I3InSn (C2/m, no. 12) | DFT-PBEsol | min. optical phonon freq. at Γ (imag. as negative) 16.32 cm-1
Ag2GeHgSe2Te2 (Fmm2, no. 42) | DFT-PBEsol | min. optical phonon freq. at Γ (imag. as negative) 14.01 cm-1
NiCu2Zn3 (P4/mmm) | DFT-PBEsol | min. optical phonon freq. at Γ (imag. as negative) 94.17 cm-1
AgHfInPd (F-43m, no. 216) | DFT-PBEsol | min. optical phonon freq. at Γ (imag. as negative) 103.5 cm-1
Si4Sr5 (C2/m, no. 12) | MACE-MPA-0 (machine-learned potential) | min. optical phonon freq. at Γ (imag. as negative) 58.44 cm-1
InRh8 (I4/mmm, no. 139) | DFT-PBEsol | min. optical phonon freq. at Γ (imag. as negative) 124.6 cm-1
Al3Fe3Mn2 (Immm, no. 71) | DFT-PBEsol | min. optical phonon freq. at Γ (imag. as negative) 129.4 cm-1
SrMnIrP2 (I-4m2) | MACE-MPA-0 (machine-learned potential) | min. optical phonon freq. at Γ (imag. as negative) 94.90 cm-1
Ca3Ir2Zn3 (Cmcm, no. 63) | MACE-MPA-0 (machine-learned potential) | min. optical phonon freq. at Γ (imag. as negative) 30.07 cm-1
GaGeSb (R-3m, no. 166) | SevenNet-l3i5 (machine-learned potential) | min. optical phonon freq. at Γ (imag. as negative) 43.12 cm-1
S5Sn4 (I4/m, no. 87) | PET-OMAD-S (machine-learned potential) | min. optical phonon freq. at Γ (imag. as negative) 67.98 cm-1
AlCu2Pt (I-4m2, no. 119) | EAM (force field) | min. optical phonon freq. at Γ (imag. as negative) 128.5 cm-1
GaMnNiRh (F-43m, no. 216) | DFT-PBEsol | min. optical phonon freq. at Γ (imag. as negative) 178.8 cm-1
Zr2Co2Sn (P4/mbm) | DFT-PBEsol | min. optical phonon freq. at Γ (imag. as negative) 96.54 cm-1
Al2Mn2V3 (R-3m, no. 166) | DFT-PBEsol | min. optical phonon freq. at Γ (imag. as negative) 191.1 cm-1
V5Au (Cmmm) | DFT-PBEsol | min. optical phonon freq. at Γ (imag. as negative) 116.0 cm-1